Simulation summary

| crystal | space group | theory | largest lasting moment of a d shell in the paramagnet [μB] | largest instantaneous moment of a d shell [μB] | mass enhancement of the quasiparticles |
|---|---|---|---|---|---|
| Mg2YCo2 | I4/mmm | PBEsol+DMFT | 0.679 | 1.470 | 2.493 |